Calculated properties

Q: What does LDA+U give for Bi1 O5 V1 (C2/c) (remark: doubtful)?
A: The hole effective mass m_h* harmonically averaged over directions is 3.516 m_e.

Q: What does PBEsol give for YRhTe (F-43m)?
A: The hole effective mass m_h* harmonically averaged over directions is 0.148 m_e, the G_VRH is 50.46 GPa, the polycrystalline Young's modulus (Hill) is 131.2 GPa, the elastic constant C11 is 182.7 GPa and the elastic constant C12 is 73.31 GPa.

Q: What does PBEsol give for Al1 H1 Rb1 Sb1 (P3m1) (remark: doubtful)?
A: The hole effective mass m_h* harmonically averaged over directions is 0.236 m_e.

Q: What does r2SCAN give for ordered Sr0.5Ca0.5CO3 (R-3)?
A: The hole effective mass m_h* harmonically averaged over directions is 2.744 m_e.

Q: What does BEEF-vdW give for Ga2TaNbO8 (Cm) (remark: doubtful)?
A: The hole effective mass m_h* harmonically averaged over directions is 2.979 m_e.

Q: What does r2SCAN give for Cr3 S6 V1 (R-3) (remark: not the ground state)?
A: The hole effective mass m_h* harmonically averaged over directions is 1.028 m_e, the highest zone-center phonon frequency of the computed cell is 360.4 cm^-1 and the maximum local spin moment is 2.933 μB.

Task: estimate the PBEsol result for Ca1 Se3 Zn2 (P3m1).
Answer: hole effective mass m_h* harmonically averaged over directions 0.503 m_e

Task: estimate the HSE06 result for Ba2HfMnO6 (Fm-3m) (remark: not the ground state; doubtful).
Answer: hole effective mass m_h* harmonically averaged over directions 1.162 m_e

Task: estimate the PBEsol result for Sr3Ga2O6 (I4/mmm).
Answer: hole effective mass m_h* harmonically averaged over directions 1.074 m_e, G_VRH 56.98 GPa, polycrystalline Young's modulus (Hill) 148.0 GPa, elastic constant C11 179.1 GPa and elastic constant C12 136.5 GPa

Q: What does r2SCAN give for Ba1 Ca1 Cd1 P2 (Cmc21)?
A: The hole effective mass m_h* harmonically averaged over directions is 0.342 m_e.

Task: estimate the TM result for Ga1 La1 S1 Se1 (Pm).
Answer: hole effective mass m_h* harmonically averaged over directions 0.408 m_e

Q: What does TASK give for HgCd2STe2 (C2)?
A: The hole effective mass m_h* harmonically averaged over directions is 0.476 m_e.

Task: estimate the r2SCAN result for Bi1 Li2 O4 Tl1 (I-42m).
Answer: hole effective mass m_h* harmonically averaged over directions 0.914 m_e

Task: estimate the SCAN result for Na1 Nb1 Te2 (P-6m2).
Answer: hole effective mass m_h* harmonically averaged over directions 0.523 m_e

Q: What does AM05 give for ordered MgHf0.5Zr0.5N2 (P2/m)?
A: The hole effective mass m_h* harmonically averaged over directions is 0.467 m_e.

Task: estimate the PBEsol result for BaSrBiSbO6 (Cm).
Answer: hole effective mass m_h* harmonically averaged over directions 0.987 m_e and highest zone-center phonon frequency of the computed cell 650.6 cm^-1

Task: estimate the HSE06 result for Al1 Ca1 Cl6 In1 (P312) (remark: doubtful).
Answer: hole effective mass m_h* harmonically averaged over directions 0.771 m_e

Q: What does HSE06 give for Cu2 Hg1 S1 Se3 Si1 (Cm)?
A: The hole effective mass m_h* harmonically averaged over directions is 0.325 m_e and the mixing enthalpy with respect to I-42m Cu2HgSiS4 and I-42m Cu2HgSiSe4 is 3.171 meV/atom.

Task: estimate the HSE03 result for ordered Sn0.2Ge0.7Si0.1 (P1).
Answer: hole effective mass m_h* harmonically averaged over directions 0.058 m_e and mixing enthalpy with respect to I-4 Ge9Si and I-4 Sn9Si 23.61 meV/atom

Q: What does r2SCAN give for Ga3BP3Bi (Amm2)?
A: The hole effective mass m_h* harmonically averaged over directions is 0.146 m_e.

Task: estimate the PBEsol result for CaMg2S3 (Immm).
Answer: hole effective mass m_h* harmonically averaged over directions 0.529 m_e, G_VRH 46.15 GPa, polycrystalline Young's modulus (Hill) 113.9 GPa, isotropic Poisson ratio (VRH) 0.234 and polycrystalline longitudinal sound velocity 7.039 km s⁻¹

Task: estimate the r2SCAN+D3(BJ)-ATM result for I4 In1 Na1 Rb2 (P2/m) (remark: doubtful).
Answer: hole effective mass m_h* harmonically averaged over directions 1.126 m_e

Task: estimate the LAK result for ScInN2 (R3m).
Answer: hole effective mass m_h* harmonically averaged over directions 0.570 m_e

Q: What does BLYP give for ordered Mg0.5Hg0.5S (I-42d)?
A: The hole effective mass m_h* harmonically averaged over directions is 0.499 m_e.